First-principles data

Formula, Symmetry, Method, Remark, net magnetic moment μ [Bohr magnetons per atom]
molybdenum digermanide (MoGe2), "Fddd, no. 70", r2SCAN meta-GGA, -, 0.00
dititanium carbide (Ti2C), "I41/amd, no. 141", r2SCAN meta-GGA, -, 0.00
Zr2SeS, "P42/n, no. 86", r2SCAN meta-GGA, the magnetic order is undecided, 0.09
AgCu3Sc4, "Im-3m, no. 229", r2SCAN meta-GGA, -, 0.00